First-principles data

With r2SCAN+rVV10, we obtain for the reaction Hf(OtBu)4 → Hf(OtBu)3* + OtBu* (Hf(OtBu)4 = tetrakis(tert-butoxo)hafnium) on bare TiN(100) (1.78 nm² cell) (remark: crowded by its periodic images) a q_Bader of the reacting Ti atom at the transition state of 1.84 e, a q_Bader of the reacting Hf atom at the transition state of 2.37 e and a q_Bader of the reacting O atom at the transition state of -1.21 e.